Computed values

trigonal Ba3Fe2ZrO8 (#164) was studied in r2SCAN+U, where its nearest neighbours (Fe–O) equals 1.79 Å, its nearest neighbours (Zr–O) equals 2.10 Å and its nearest neighbours (Ba–O) equals 2.41 Å.